DFT results

CuAu-ordered In0.5Ga0.5Sb by r2SCAN+rVV10 → K_0 50 GPa
AgRhF4 in C2/c by DFT (r2SCAN) → K_0 40 GPa
CaRh2Zn4 in P42/mnm by DFT (r2SCAN) → K_0 102 GPa
Zn2SrSb2 in P-3m1 by r2SCAN+rVV10 → K_0 50 GPa
TiRhPt2 in P4/mmm by DFT (r2SCAN) → K_0 261 GPa
Na2S in P63/mmc by DFT (r2SCAN) → K_0 32 GPa [observed: Na2S (antifluorite, Fm-3m): bulk modulus 49.4 GPa]
Na3VO3S in R3c by DFT (r2SCAN) → K_0 40 GPa
MgLa3O in Pm-3m by r2SCAN+rVV10 → K_0 60 GPa
CaLa6Y in P4/mmm by DFT (r2SCAN) → K_0 24 GPa
USr2Tl3S6 in C2/m by r2SCAN+rVV10 → K_0 41 GPa
Ga2AgSr in Cmcm by DFT (r2SCAN) → K_0 53 GPa
CsDyZnTe3 in Cmcm by r2SCAN+rVV10 → K_0 23 GPa
CaCu5-type SrCu5 in P6/mmm by DFT (r2SCAN) → K_0 92 GPa
Rh2SrSi2 in I4/mmm by DFT (r2SCAN) → K_0 92 GPa
Ti2Se9 in P-1 by r2SCAN+rVV10 → K_0 19 GPa
Fe8NbZr3 in R3m by DFT (r2SCAN) → K_0 143 GPa
CuCN2 in Cmcm by DFT (r2SCAN) → K_0 56 GPa
Zr5Hf in P6/mmm by DFT (r2SCAN) → K_0 100 GPa
Al3Ir2Sr in Cmcm by DFT (r2SCAN) → K_0 111 GPa
C15 Ni2La in Fd-3m by DFT (r2SCAN) → K_0 110 GPa
Mg3Y3C in Fd-3m by DFT (r2SCAN) → K_0 61 GPa
FeLiP2O7 in P21 by r2SCAN+U → K_0 68 GPa
Mn2MoGeN in P4/mbm by DFT (r2SCAN) → K_0 148 GPa
Co5RuAl6 in Cmmm by DFT (r2SCAN) → K_0 182 GPa